At the r²SCAN+rVV10 level, GeSb2Se4 [R3m, #160] (remark: doubtful: it includes the strain energy of another functional's geometry) shows an E_f of -0.21 eV atom⁻¹.

According to MACE-MPA-0 (machine-learned potential), Hf2W3N5 [I4/mmm] has a bulk modulus of 297 GPa.